crystal & case & functional & remark & result \\
\hline
unpassivated (0001) face of hexagonal La$_2$O$_3$ & ordered monolayer of the thiol C10H5F17S (R-SH → RS* + H*, R = 1H,1H,2H,2H-perfluorodecyl, H* on a surface anion) & r²SCAN+rVV10 on rev-vdW-DF2 geometries & this kind of calculation missed its lab check; at one density or more, includes a rearrangement of the surface & grafting density giving the lowest per-molecule energy (of 2.49, 2.99 and 3.74) 3.74 molecules/nm² \\
unmodified NiAl (110) surface & ordered monolayer of the thiol C4H10S (R-SH → RS* + ½ H2, R = butyl) & r²SCAN+rVV10 on rev-vdW-DF2 geometries & this kind of calculation missed its lab check & most favorable packing density by energy per molecule (3.46 or 4.33) 4.33 molecules/nm² \\
4H-SiC(0001) surface with 1 ML OH (one per outermost Si atom) & ordered monolayer of the silanetriol C11H24O3Si (O-H* + R-Si(OH)3 → O-Si(OH)2R* + H2O, R = undec-10-enyl) & r²SCAN+rVV10 on rev-vdW-DF2 geometries & this kind of calculation missed its lab check; on the hexagonally stacked one of this polytype's two terraces; the silanes aren't cross-linked & grafting density giving the lowest per-molecule energy (of 3.49, 4.07 and 4.88) 4.07 molecules/nm² \\
bare RuAl(110) & ordered monolayer of the thiol C12H26S (R-SH → RS* + ½ H2, R = dodecyl) & BEEF-vdW on rev-vdW-DF2 geometries & this kind of calculation missed its lab check; r2SCAN+rVV10's magnetism here may be an artefact & grafting density giving the lowest per-molecule energy (of 3.19, 3.99 and 5.32) 3.99 molecules/nm² \\
pristine (110) surface of rutile GeO$_2$ & ordered monolayer of C6H6O (R-OH → RO* + H*, R = phenyl, H* on a surface anion) & r²SCAN+rVV10 on rev-vdW-DF2 geometries & this kind of calculation missed its lab check; sensitive to the slab's thickness; at one density or more, protons moved, so the layer isn't quite the equation's product & grafting density giving the lowest per-molecule energy (of 2.8, 3.74 and 4.2) 2.80 molecules/nm² \\
unmodified MgO (100) surface & ordered monolayer of the sulfonic acid C6H6O3S (R-SO3H → RSO3* + H*, R = phenyl, H* on a surface anion) & optB88-vdW on rev-vdW-DF2 geometries & this kind of calculation missed its lab check & grafting density giving the lowest per-molecule energy (of 3.25, 3.79 and 4.55) 3.79 molecules/nm² \\
Co(0001) (clean surface) & ordered monolayer of the alcohol C12H26O (R-OH → RO* + ½ H2, R = dodecyl) & optB88-vdW on rev-vdW-DF2 geometries & this kind of calculation missed its lab check & grafting density giving the lowest per-molecule energy (of 3.81, 4.76 and 5.44) 4.76 molecules/nm² \\
Rh(111) (clean surface) & ordered monolayer of the alcohol C18H38O (R-OH → RO* + ½ H2, R = octadecyl) & rev-vdW-DF2 & this kind of calculation missed its lab check & grafting density giving the lowest per-molecule energy (of 4.02, 4.6 and 5.36) 4.02 molecules/nm² \\